At the r2SCAN+U level, a neutral O vacancy in NiPtO2 (R-3m) (O-rich) shows an E_f of 3.22 eV.
According to RPBE, B2 Fe1 (Pnma) has a ΔE_N (RPBE) of -0.19 eV.
At the DFT (r2SCAN) level, the Al1 Ir1 Li2(111) surface (F4̄3m) shows a surface energy γ of 1.05 J m-2.
According to r2SCAN, averaged at 300 K, over all directions, S2 Se1 Zn3 (Cc) has an average hole effective mass of 0.76 m0.
According to DFT (r2SCAN), the Mg2 N8 Si5(001) surface (P2₁) has a surface energy γ of 2.02 J m-2.
At the r2SCAN+rVV10 level, Mo1 O10 Sb2 Te2 (C2/c) shows a ΔH_f of -1.49 eV atom⁻¹.
At the RPBE level, the Co1 Ge2 Tm1(131) surface (Cmcm) shows a ΔE_H (RPBE) of -0.15 eV, a ΔE_S (RPBE) of -1.55 eV and a RPBE adsorption energy of H relative to that of S of 1.39 eV.
According to r2SCAN+rVV10, Bi1 La4 S3 (I4/mmm) has a net magnetic moment μ of 0.00 μB/atom.